compound	space group	method	lowest Γ-point phonon frequency excluding acoustic modes (imaginary reported as negative) [cm-1]	mean electronic dielectric constant ε∞	long-wavelength refractive index n∞ averaged over polarisation directions
CsRbLi2Sn2S4	Cm	PBEsol	24.18	5.313	2.305